crystal	system	method	remark	result
single interstitial Ga atom in a-Ga2O3	net charge +3, mean of the cells	r²SCAN	a learned potential made the glass	Bader charge on the gallium (Ga) atom at the migration transition state 1.92 e; transition-state total magnetic moment for migration 0.0 Bohr magnetons; NN distance of Ga (migration transition state, TS) 1.79 Å; E_strain of the glass (transition state of migration) 6.88 eV
(-111)-oriented monoclinic HfO2 with a hydroxylated surface holding 2.3 terminal OH, 2.3 bridged OH and 2.3 H2O per square nanometre	Ga atom (in C2H6Ga; bonded to 2 C, and to 2 O of the surface) of the adsorbed product of the step O-H* + GaMe3 → O-GaMe2* + CH4, areal coverage of 0.76 per square nanometer	r2SCAN on r2SCAN+rVV10 geometries	the product may have lower forms	ground-state Bader charge of Ga 1.51 e; Bader charge on core-ionised Ga, counting the hole's positive charge 1.83 e; screening electrons gained by the adsorbate with the core hole (Bader count, which overstates charge transfer) 0.24